Relaxed structures from a DFT study of these cases:
- an O vacancy with added 2 H near the interface of amorphous Al2O3 on β-Ga2O3(-201)
- an O vacancy near the interface of amorphous Al2O3 on β-Ga2O3(-201)

They can include metastable forms and reference structures, such as a clean host or a free molecule. Learned potentials proposed many of the starting structures, and made any amorphous part.

A periodic cell (Al48Ga60H2O161, charge +2), relaxed in r2SCAN:
271
Lattice="10.5862 0 0 0.3246 10.5813 0 0 0 25.3893" pbc="T T T"
Ga 6.016 8.703 0.126
Al 0.503 9.824 0.071
Ga 3.667 6.688 0.186
Ga 7.846 0.256 0.294
Ga 9.823 1.978 0.321
Ga 1.71 4.166 0.597
H 8.431 3.98 0.724
O 3.395 4.843 0.806
O 5.451 6.97 0.775
O 7.63 9.188 1.015
O 0.902 2.593 1.076
O 0.442 5.513 1.078
O 4.778 9.98 1.088
O 9.636 0.328 1.235
O 6.649 1.599 1.175
O 6.178 4.12 1.215
O 8.415 6.111 1.158
O 3.849 1.907 1.27
O 2.631 7.69 1.308
O 10.494 8.399 1.3
O 1.872 10.39 1.344
O 8.846 3.462 1.424
Ga 6.4 5.975 2.079
Ga 2.052 1.577 2.246
Ga 4.282 3.823 2.185
Ga 8.695 8.144 2.196
Ga 3.239 9.267 2.183
Ga 1.073 7.204 2.299
Ga 5.008 0.816 2.462
Ga 7.201 2.948 2.573
Ga 9.379 5.082 2.603
Ga 10.881 10.114 2.71
O 2.686 3.257 3.115
O 7.13 7.431 3.125
O 4.916 5.358 3.169
O 3.303 0.392 3.327
O 9.896 6.775 3.306
O 5.462 2.561 3.353
O 7.649 4.678 3.379
O 2.084 6.036 3.446
O 4.316 8.207 3.419
O 1.495 8.826 3.446
O 0.634 1.1 3.516
O 8.353 1.793 3.518
O 10.516 3.943 3.542
O 9.269 9.474 3.488
O 6.476 10.302 3.472
Ga 3.772 6.546 4.024
Ga 6.001 8.589 4.046
Ga 1.636 4.386 4.124
Ga 7.803 0.147 4.164
Ga 10.016 2.29 4.18
Ga 3.183 0.534 5.2
Ga 9.751 6.916 5.196
Ga 5.364 2.665 5.256
Ga 7.551 4.794 5.262
Ga 1.383 8.963 5.306
O 4.903 0.959 5.7
O 7.09 3.077 5.708
O 9.276 5.212 5.708
O 0.863 7.278 5.754
O 3.08 9.432 5.753
O 4.2 3.876 5.931
O 6.391 5.998 5.94
O 3.66 6.634 5.897
O 5.869 8.742 5.906
O 7.691 0.293 5.99
O 2.051 1.746 5.963
O 9.863 2.409 6.005
O 1.479 4.503 5.96
O 8.59 8.091 5.954
O 10.787 10.192 5.979
Ga 0.5 1.154 7.011
Ga 8.104 2.044 7.034
Ga 2.67 3.272 7.007
Ga 10.283 4.161 7.019
Ga 4.844 5.407 6.97
Ga 1.892 6.252 7.007
Ga 7.046 7.516 6.987
Ga 4.094 8.374 6.983
Ga 9.229 9.616 7.009
Ga 6.255 10.502 6.994
O 9.315 0.794 8.011
O 6.536 1.473 7.99
O 0.911 2.913 8.006
O 8.714 3.598 8
O 3.104 5.036 8
O 0.336 5.679 8.014
O 5.281 7.145 7.986
O 2.522 7.802 7.972
O 7.461 9.256 7.997
O 4.714 9.915 7.981
O 1.551 0.071 8.205
O 3.732 2.196 8.192
O 5.9 4.325 8.186
O 8.09 6.432 8.199
O 10.277 8.532 8.207
Ga 3.239 0.523 8.781
Ga 5.401 2.664 8.807
Ga 7.57 4.782 8.82
Ga 9.771 6.869 8.814
Ga 1.377 8.98 8.796
Ga 9.202 0.914 9.88
Ga 0.794 3.047 9.878
Ga 2.986 5.156 9.883
Ga 5.178 7.261 9.866
Ga 7.353 9.371 9.872
O 0.319 1.352 10.404
O 2.504 3.463 10.397
O 4.688 5.584 10.423
O 6.877 7.684 10.415
O 9.052 9.805 10.411
O 5.861 0.004 10.597
O 3.124 0.647 10.629
O 8.038 2.124 10.618
O 10.213 4.249 10.619
O 1.824 6.35 10.649
O 4.003 8.452 10.604
O 1.256 9.099 10.642
O 5.298 2.781 10.656
O 7.472 4.9 10.674
O 9.667 6.996 10.667
Ga 1.357 0.283 11.643
Ga 6.486 1.534 11.642
Ga 4.644 9.99 11.622
Ga 3.536 2.414 11.672
Ga 8.671 3.662 11.657
Ga 5.703 4.533 11.717
Ga 0.263 5.769 11.685
Ga 7.895 6.633 11.722
Ga 2.458 7.876 11.66
Ga 10.089 8.739 11.678
O 1.99 1.812 12.642
O 10.71 10.288 12.634
O 4.741 1.172 12.707
O 6.934 3.295 12.729
O 4.132 3.961 12.663
O 6.327 6.07 12.705
O 8.532 8.175 12.666
O 2.884 9.611 12.664
O 7.525 0.451 12.825
O 9.719 2.584 12.826
O 1.307 4.68 12.839
O 9.12 5.407 12.771
O 0.692 7.53 12.777
O 5.686 8.914 12.817
O 3.467 6.844 12.932
Ga 9.221 0.907 13.345
Ga 0.826 3.007 13.389
Ga 7.368 9.356 13.401
Ga 2.971 5.154 13.455
Ga 5.16 7.276 13.456
Al 2.805 9.722 14.434
Al 4.681 1.202 14.509
Al 6.888 3.369 14.524
Al 9.143 5.472 14.596
Al 0.576 7.622 14.591
O 4.465 10.145 14.941
O 6.309 1.748 14.999
O 1.306 0.235 15.139
O 8.543 3.849 15.085
O 0.195 5.953 15.107
O 2.183 8.217 15.146
O 9.094 0.979 15.183
O 0.75 2.914 15.218
O 5.665 4.516 15.195
O 7.274 9.482 15.242
O 3.537 2.302 15.338
O 2.885 5.04 15.263
O 8.017 6.661 15.302
O 5.335 7.366 15.3
O 9.999 8.737 15.382
Al 6.433 6.058 15.897
Al 1.876 1.71 15.986
Al 7.322 0.646 16.093
Al 4.071 3.886 16.081
Al 5.573 9.041 16.149
Al 9.652 2.703 16.203
Al 10.512 10.334 16.156
Al 1.36 5.128 16.425
Al 8.469 8.275 16.395
Al 2.367 8.281 16.947
O 5.677 0.111 17.069
O 0.123 1.354 17.119
O 7.988 2.2 17.106
O 10.474 4.152 17.176
O 8.747 10.175 17.218
O 1.515 6.757 17.327
O 6.759 8.059 17.312
O 3.97 9.034 17.256
O 2.646 4.149 17.427
O 6.925 5.22 17.369
O 1.061 9.426 17.433
O 2.636 1.029 17.526
O 5.096 3.488 17.659
O 9.306 7.166 17.684
Al 4.117 0.131 17.9
Al 6.971 3.389 18.068
Al 1.118 0.396 18.237
Al 8.195 5.925 18.333
Al 0.324 7.392 18.629
Al 3.813 4.092 18.709
Al 7.803 0.563 18.764
Al 10.202 4.083 18.897
O 8.451 4.242 18.981
Al 6.635 8.267 19.073
O 6.628 1.923 19.188
O 10.692 5.725 19.531
O 2.144 7.889 19.597
O 4.379 0.432 19.662
O 4.197 5.522 19.676
O 7.445 6.779 19.695
O 4.947 8.321 19.706
O 7.554 9.632 19.674
O 1.187 0.168 19.916
O 9.127 0.679 19.901
O 0.444 2.865 19.878
O 10.328 8.571 19.861
O 3.505 2.935 20.022
Al 3.639 7.15 20.093
Al 5.221 2.037 20.278
Al 10.556 1.248 20.834
Al 1.94 3.066 20.811
Al 1.269 9.073 20.775
Al 9.072 9.561 20.77
Al 4.429 9.69 20.774
O 5.842 3.689 21.057
Al 0.294 5.799 21.267
Al 5.022 5.271 21.358
Al 7.954 6.461 21.351
O 1.623 4.642 21.683
O 2.926 9.411 21.745
O 9.181 5.173 21.799
O 4.111 6.848 21.797
O 8.653 7.988 21.845
O 0.905 7.299 21.938
O 10.65 10.188 21.859
O 5.415 1.432 21.987
O 1.572 1.822 21.955
O 6.419 6.185 22.13
O 5.55 9.299 22.084
O 9.476 2.158 22.326
O 8.193 10.443 22.38
Al 6.189 0.031 22.735
Al 5.523 3.073 22.772
Al 8.76 3.685 22.816
O 4.231 4.374 22.774
Al 5.492 7.627 22.822
Al 9.417 0.494 23.149
Al 2.601 4.764 23.181
Al 3.123 9.396 23.524
Al 8.623 8.358 23.567
Al 1.742 1.697 23.671
O 7.165 3.493 23.654
Al 1.016 7.388 23.653
O 6.939 8.005 23.977
O 3.048 0.511 24.092
H 10.663 4.049 24.136
O 1.829 3.46 24.165
O 2.208 6.164 24.194
O 9.898 7.119 24.164
O 4.29 8.16 24.187
O 0.304 0.896 24.333
O 9.734 4.343 24.297
O 1.572 8.92 24.261
O 5.018 2.452 24.417
O 9.481 9.7 24.393
O 6.236 10.578 24.5
Al 4.427 0.913 25.178
Al 6.437 2.953 25.269
Al 9.686 5.895 25.353

A periodic cell (Al48Ga60H2O161, charge +2), relaxed in r2SCAN:
271
Lattice="10.5862 0 0 0.3246 10.5813 0 0 0 25.3893" pbc="T T T"
Al 0.496 9.896 0.076
Ga 3.645 6.685 0.217
Ga 5.981 8.705 0.163
Ga 7.81 0.272 0.294
Ga 9.696 2.112 0.436
Ga 1.691 4.162 0.636
O 3.365 4.857 0.802
O 5.417 6.977 0.786
O 7.626 9.178 0.99
O 0.867 2.594 1.065
O 0.391 5.487 1.063
O 8.374 6.198 1.147
O 4.768 9.996 1.104
O 9.608 0.36 1.202
O 6.624 1.567 1.22
O 6.104 4.133 1.234
O 3.829 1.934 1.267
O 8.697 3.487 1.308
O 2.594 7.708 1.298
O 10.483 8.453 1.28
O 1.862 10.415 1.333
Ga 6.378 5.953 2.083
Ga 2.03 1.584 2.244
Ga 4.297 3.817 2.153
Ga 8.666 8.09 2.163
Ga 3.216 9.282 2.187
Ga 1.027 7.214 2.286
Ga 5.016 0.833 2.473
Ga 7.234 2.955 2.548
Ga 9.327 4.999 2.501
Ga 10.835 10.106 2.692
O 2.656 3.277 3.079
O 7.092 7.423 3.124
O 4.883 5.36 3.176
O 3.291 0.406 3.324
O 9.872 6.735 3.261
O 5.465 2.561 3.358
O 7.629 4.68 3.378
O 2.048 6.047 3.432
O 4.279 8.213 3.423
O 1.47 8.834 3.433
O 0.608 1.088 3.503
O 8.335 1.775 3.54
O 10.481 3.932 3.527
O 9.239 9.448 3.467
O 6.452 10.288 3.486
Ga 3.74 6.543 4.012
Ga 5.972 8.577 4.041
Ga 1.599 4.392 4.098
Ga 7.786 0.124 4.159
Ga 9.996 2.28 4.177
Ga 9.74 6.896 5.147
Ga 3.18 0.525 5.195
Ga 5.367 2.656 5.244
Ga 7.551 4.782 5.252
Ga 1.372 8.955 5.291
O 4.895 0.954 5.711
O 7.085 3.073 5.726
O 9.269 5.206 5.716
O 0.844 7.271 5.742
O 3.067 9.426 5.754
O 4.2 3.859 5.936
O 1.471 4.494 5.945
O 6.388 5.98 5.944
O 3.645 6.623 5.892
O 8.59 8.068 5.946
O 5.856 8.726 5.907
O 7.683 0.273 5.992
O 2.046 1.733 5.962
O 9.86 2.399 6.007
O 10.78 10.18 5.978
Ga 0.495 1.142 7.002
Ga 8.101 2.03 7.032
Ga 2.666 3.261 6.992
Ga 10.277 4.152 7.012
Ga 4.839 5.393 6.96
Ga 1.883 6.243 6.989
Ga 7.044 7.498 6.973
Ga 4.088 8.361 6.976
Ga 9.224 9.595 6.995
Ga 6.251 10.488 6.99
O 9.313 0.779 8.01
O 6.537 1.454 7.999
O 0.911 2.903 8.002
O 8.717 3.581 8.011
O 3.098 5.024 7.993
O 0.338 5.665 8.015
O 5.274 7.129 7.983
O 2.514 7.789 7.968
O 7.458 9.236 7.993
O 4.71 9.9 7.984
O 1.541 0.065 8.211
O 3.723 2.19 8.198
O 5.891 4.318 8.196
O 8.081 6.423 8.208
O 10.266 8.524 8.214
Ga 3.234 0.512 8.772
Ga 5.398 2.65 8.798
Ga 7.567 4.767 8.815
Ga 9.768 6.854 8.805
Ga 1.371 8.969 8.787
Ga 9.207 0.896 9.873
Ga 0.799 3.031 9.868
Ga 2.99 5.138 9.869
Ga 5.183 7.24 9.857
Ga 7.36 9.348 9.862
O 0.32 1.341 10.414
O 2.505 3.451 10.406
O 4.687 5.569 10.432
O 6.876 7.668 10.426
O 9.052 9.792 10.42
O 3.13 0.631 10.627
O 8.049 2.102 10.63
O 10.222 4.227 10.629
O 4.011 8.43 10.605
O 1.26 9.082 10.64
O 6.197 10.56 10.605
O 5.305 2.762 10.655
O 7.478 4.881 10.677
O 1.832 6.328 10.652
O 9.671 6.974 10.667
Ga 1.364 0.265 11.636
Ga 6.494 1.514 11.637
Ga 4.651 9.969 11.612
Ga 3.544 2.395 11.665
Ga 8.679 3.643 11.657
Ga 5.71 4.514 11.711
Ga 0.27 5.749 11.68
Ga 7.902 6.612 11.719
Ga 2.467 7.856 11.651
Ga 10.096 8.72 11.672
O 2.003 1.789 12.65
O 10.719 10.268 12.642
O 4.752 1.155 12.708
O 6.943 3.278 12.736
O 4.145 3.936 12.67
O 6.337 6.047 12.713
O 8.542 8.153 12.671
O 2.895 9.595 12.66
O 7.529 0.439 12.841
O 9.723 2.574 12.845
O 1.311 4.664 12.849
O 9.127 5.383 12.783
O 0.7 7.51 12.772
O 5.684 8.898 12.828
O 3.472 6.828 12.936
Ga 9.23 0.89 13.342
Ga 0.837 2.987 13.386
Ga 2.981 5.133 13.445
Ga 7.373 9.336 13.387
Ga 5.168 7.253 13.455
Al 2.822 9.708 14.424
Al 4.697 1.19 14.504
Al 6.899 3.352 14.525
Al 9.157 5.444 14.605
Al 0.593 7.6 14.578
O 6.324 1.733 15.017
O 4.479 10.136 14.953
O 8.548 3.821 15.124
O 0.21 5.935 15.114
O 2.202 8.2 15.133
O 1.322 0.209 15.15
O 9.105 0.971 15.191
O 0.767 2.886 15.222
O 5.683 4.497 15.213
O 7.284 9.464 15.235
O 3.557 2.283 15.348
O 2.901 5.016 15.256
O 8.034 6.635 15.318
O 5.349 7.347 15.305
O 10.02 8.715 15.375
Al 6.446 6.041 15.909
Al 1.899 1.686 15.985
Al 7.342 0.607 16.073
Al 4.087 3.87 16.083
Al 5.592 9.022 16.145
Al 9.68 2.673 16.211
Al 10.526 10.309 16.155
Al 1.384 5.108 16.414
Al 8.494 8.254 16.389
Al 2.398 8.265 16.924
O 5.712 0.09 17.095
O 0.136 1.323 17.131
O 7.995 2.13 17.184
O 10.498 4.128 17.176
O 8.778 10.138 17.202
O 1.56 6.739 17.321
O 6.783 8.044 17.312
O 3.992 9.02 17.258
O 2.668 4.142 17.426
O 6.928 5.217 17.399
O 1.082 9.389 17.442
O 2.652 1.007 17.53
O 5.11 3.471 17.678
O 9.34 7.147 17.679
Al 4.14 0.12 17.906
Al 6.976 3.388 18.103
Al 1.141 0.364 18.239
Al 8.21 5.93 18.345
Al 0.369 7.37 18.601
Al 7.81 0.616 18.702
Al 3.827 4.104 18.712
Al 10.231 4.087 18.896
O 8.478 4.247 18.99
Al 6.654 8.295 19.063
O 6.628 1.939 19.256
O 10.75 5.72 19.525
O 2.168 7.877 19.621
O 4.374 0.445 19.67
O 4.232 5.531 19.674
O 7.499 6.831 19.701
O 4.968 8.343 19.706
O 7.591 9.657 19.651
O 1.172 0.14 19.924
O 9.115 0.704 19.889
O 0.467 2.867 19.879
O 10.361 8.526 19.853
O 3.5 2.962 20.034
Al 3.675 7.154 20.085
Al 5.182 2.078 20.301
Al 9.139 9.529 20.664
Al 10.574 1.261 20.824
Al 1.944 3.087 20.839
Al 1.292 9.043 20.806
Al 4.42 9.702 20.779
O 5.852 3.713 21.08
Al 0.333 5.835 21.262
Al 5.044 5.293 21.374
Al 7.971 6.562 21.369
H 7.807 1.011 21.589
O 1.64 4.667 21.705
O 9.207 5.274 21.789
O 4.12 6.869 21.793
O 2.925 9.435 21.771
O 10.564 10.213 21.838
O 8.59 8.147 21.901
O 5.308 1.493 22.018
O 1.571 1.824 21.965
O 0.882 7.348 21.969
O 6.434 6.238 22.115
O 5.571 9.325 22.073
O 7.753 0.315 22.274
O 9.497 2.208 22.265
Al 6.048 0.106 22.787
Al 5.563 3.134 22.828
Al 8.808 3.75 22.778
O 4.257 4.415 22.811
Al 5.479 7.652 22.84
Al 9.461 0.575 23.189
Al 2.621 4.784 23.215
O 7.231 3.593 23.61
Al 3.105 9.431 23.564
Al 1.747 1.715 23.695
Al 0.991 7.395 23.7
Al 8.616 8.259 23.679
O 6.91 7.992 24.002
O 3.078 0.555 24.109
H 0.168 4.021 24.087
O 1.851 3.469 24.173
O 9.813 4.295 24.232
O 2.207 6.192 24.195
O 9.871 7.056 24.205
O 4.276 8.197 24.185
O 0.297 0.909 24.32
O 1.53 8.955 24.258
O 9.376 9.742 24.29
O 5.202 2.472 24.471
O 6.215 10.556 24.518
Al 4.47 0.982 25.213
Al 6.673 3.013 25.314
Al 9.6 5.758 25.349

A periodic cell (Al48Ga60H2O161, charge +4), relaxed in HSE06:
271
Lattice="10.5862 0 0 0.3246 10.5813 0 0 0 25.3893" pbc="T T T"
Al 0.41 9.889 0.112
Ga 3.616 6.686 0.24
Ga 5.875 8.654 0.155
Ga 7.702 0.044 0.391
Ga 1.724 4.284 0.545
Ga 10.029 2.134 0.747
O 3.406 4.856 0.824
O 5.388 6.937 0.79
O 7.006 1.7 0.853
O 0.378 5.509 1.035
O 7.529 9.03 1.046
O 1.151 2.628 1.087
O 4.717 9.981 1.098
O 9.475 0.433 1.152
O 6.149 4.116 1.226
O 8.367 6.164 1.189
O 3.947 1.89 1.328
O 8.921 3.466 1.307
O 2.538 7.717 1.286
O 10.44 8.505 1.322
O 1.762 10.428 1.349
Ga 6.399 5.944 2.094
Ga 4.327 3.797 2.199
Ga 8.652 8.033 2.239
Ga 3.155 9.256 2.204
Ga 1.022 7.218 2.332
Ga 2.086 1.605 2.374
Ga 7.329 2.939 2.434
Ga 9.395 4.998 2.526
Ga 4.904 0.773 2.587
Ga 10.82 10.088 2.71
O 2.773 3.223 3.211
O 4.921 5.332 3.184
O 7.091 7.377 3.175
O 5.567 2.487 3.29
O 7.689 4.632 3.342
O 9.897 6.74 3.278
O 3.224 0.359 3.374
O 0.534 1.127 3.428
O 2.086 6.011 3.403
O 4.284 8.187 3.391
O 9.205 9.477 3.436
O 6.464 10.258 3.421
O 8.348 1.766 3.502
O 10.555 3.911 3.518
O 1.467 8.831 3.45
Ga 3.765 6.52 4.024
Ga 1.656 4.375 4.135
Ga 5.965 8.555 4.052
Ga 7.767 0.143 4.173
Ga 9.974 2.306 4.219
Ga 5.401 2.643 5.215
Ga 7.566 4.761 5.232
Ga 9.763 6.868 5.201
Ga 3.188 0.5 5.294
Ga 1.383 8.935 5.332
O 4.929 0.929 5.646
O 7.111 3.053 5.699
O 9.292 5.167 5.686
O 0.881 7.237 5.723
O 3.09 9.381 5.744
O 4.23 3.826 5.929
O 6.416 5.958 5.94
O 3.674 6.597 5.889
O 8.613 8.056 5.949
O 5.875 8.714 5.898
O 7.688 0.265 5.989
O 2.037 1.719 5.97
O 9.862 2.388 6.026
O 1.496 4.478 5.962
O 10.79 10.172 5.975
Ga 0.493 1.132 7.036
Ga 2.68 3.251 7.007
Ga 10.283 4.141 7.041
Ga 4.863 5.369 6.959
Ga 1.901 6.222 7.012
Ga 7.06 7.484 6.978
Ga 4.104 8.336 6.996
Ga 9.234 9.587 7.01
Ga 6.266 10.478 6.999
Ga 8.1 2.031 7.054
O 4.705 9.91 7.947
O 9.314 0.77 8.014
O 6.528 1.456 7.977
O 0.914 2.893 8.012
O 8.712 3.582 8.006
O 3.116 5.008 7.996
O 0.335 5.667 8
O 5.292 7.121 7.982
O 2.52 7.78 7.958
O 7.467 9.229 7.992
O 1.558 0.04 8.203
O 3.736 2.166 8.184
O 5.906 4.303 8.192
O 8.1 6.41 8.201
O 10.289 8.508 8.206
Ga 3.239 0.501 8.789
Ga 5.398 2.645 8.805
Ga 7.57 4.767 8.826
Ga 9.776 6.851 8.82
Ga 1.385 8.953 8.804
Ga 9.221 0.88 9.887
Ga 0.811 3.016 9.887
Ga 3.006 5.123 9.884
Ga 5.199 7.225 9.867
Ga 7.375 9.334 9.873
O 0.337 1.321 10.407
O 2.521 3.433 10.397
O 4.704 5.553 10.425
O 6.892 7.654 10.423
O 9.069 9.774 10.414
O 3.141 0.614 10.633
O 8.063 2.084 10.639
O 10.236 4.214 10.638
O 4.026 8.414 10.613
O 1.281 9.067 10.649
O 6.211 10.543 10.612
O 5.314 2.748 10.656
O 7.491 4.871 10.681
O 1.848 6.312 10.661
O 9.686 6.965 10.674
Ga 1.379 0.253 11.648
Ga 6.501 1.504 11.637
Ga 4.66 9.957 11.616
Ga 3.551 2.389 11.674
Ga 8.686 3.636 11.659
Ga 5.718 4.505 11.721
Ga 0.282 5.738 11.688
Ga 7.913 6.601 11.731
Ga 2.479 7.842 11.662
Ga 10.107 8.707 11.682
O 2.004 1.786 12.646
O 10.727 10.262 12.634
O 4.753 1.148 12.707
O 6.948 3.272 12.737
O 4.146 3.934 12.666
O 6.342 6.043 12.71
O 8.543 8.152 12.667
O 2.913 9.591 12.678
O 7.532 0.431 12.848
O 9.729 2.567 12.843
O 9.136 5.382 12.789
O 0.709 7.505 12.78
O 5.682 8.896 12.845
O 1.318 4.657 12.859
O 3.479 6.816 12.944
Ga 9.238 0.884 13.319
Ga 0.839 2.982 13.386
Ga 7.372 9.329 13.384
Ga 2.985 5.125 13.457
Ga 5.173 7.245 13.451
Al 2.847 9.704 14.441
Al 4.698 1.201 14.493
Al 6.903 3.351 14.525
Al 9.167 5.446 14.609
Al 0.601 7.601 14.583
O 6.322 1.726 15.008
O 4.502 10.157 15.006
O 8.554 3.822 15.122
O 0.215 5.942 15.128
O 2.211 8.201 15.146
O 1.338 0.196 15.169
O 9.117 0.956 15.173
O 0.762 2.866 15.219
O 5.683 4.486 15.217
O 7.273 9.474 15.239
O 2.9 5.019 15.269
O 8.042 6.636 15.326
O 5.361 7.342 15.299
O 3.562 2.288 15.352
O 10.027 8.713 15.383
Al 6.451 6.032 15.896
Al 7.403 0.62 15.992
Al 1.908 1.689 15.973
Al 4.08 3.877 16.093
Al 5.61 9 16.147
Al 10.54 10.305 16.145
Al 9.687 2.679 16.206
Al 1.386 5.132 16.432
Al 8.493 8.253 16.389
Al 2.396 8.267 16.928
O 0.123 1.317 17.127
O 7.953 2.12 17.142
O 5.81 0.095 17.238
O 10.5 4.13 17.178
O 8.767 10.124 17.184
O 6.763 8.035 17.317
O 4.006 9.024 17.267
O 2.659 4.154 17.436
O 6.92 5.213 17.387
O 1.544 6.76 17.356
O 2.66 1.007 17.527
O 1.079 9.383 17.463
O 5.093 3.485 17.695
O 9.309 7.172 17.698
Al 4.147 0.117 17.903
Al 6.962 3.386 18.069
Al 1.147 0.374 18.211
Al 8.188 5.935 18.34
Al 7.532 0.495 18.543
Al 0.321 7.44 18.618
Al 3.805 4.107 18.722
Al 10.204 4.117 18.887
O 8.452 4.24 18.976
Al 6.582 8.253 19.063
O 6.599 1.938 19.251
O 10.668 5.764 19.531
O 7.52 9.628 19.649
O 4.336 0.439 19.675
O 4.157 5.54 19.703
O 7.43 6.8 19.701
O 2.078 7.903 19.663
O 4.901 8.324 19.739
O 1.071 0.194 19.899
O 8.944 0.871 19.899
O 0.419 2.902 19.906
O 10.257 8.62 19.883
O 3.461 2.959 20.046
Al 3.583 7.159 20.118
Al 5.154 2.058 20.293
H 8.336 1.477 20.356
Al 10.586 1.309 20.849
Al 1.909 3.124 20.842
Al 1.204 9.093 20.795
Al 8.958 9.519 20.802
Al 4.37 9.706 20.789
O 5.794 3.705 21.078
Al 0.251 5.858 21.26
Al 4.976 5.287 21.371
Al 7.89 6.508 21.362
O 1.584 4.707 21.678
O 9.128 5.24 21.778
O 4.027 6.856 21.831
O 2.855 9.468 21.767
O 10.568 10.253 21.834
O 8.563 8.042 21.916
O 5.315 1.451 22.007
O 1.487 1.872 21.991
O 0.804 7.346 22.002
O 6.352 6.231 22.126
O 5.483 9.326 22.104
O 9.371 2.194 22.244
O 8.105 10.573 22.284
Al 6.115 0.061 22.742
Al 5.46 3.087 22.774
Al 8.724 3.748 22.754
O 4.181 4.399 22.786
Al 5.399 7.658 22.832
Al 9.329 0.544 23.073
Al 2.565 4.86 23.16
O 7.16 3.492 23.605
Al 3.029 9.464 23.553
Al 1.624 1.787 23.728
Al 0.92 7.424 23.721
Al 8.525 8.316 23.661
O 6.83 8.014 24
O 1.762 3.557 24.141
H 10.657 4.068 24.056
O 2.935 0.586 24.154
O 9.717 4.323 24.209
O 2.152 6.217 24.228
O 4.202 8.224 24.21
O 1.419 9.029 24.238
O 9.799 7.133 24.259
O 0.05 1.152 24.395
O 5.014 2.494 24.436
O 9.262 9.839 24.392
O 5.907 0.021 24.525
Al 4.402 0.955 25.194
Al 6.458 3.079 25.22
Al 9.554 5.773 25.346
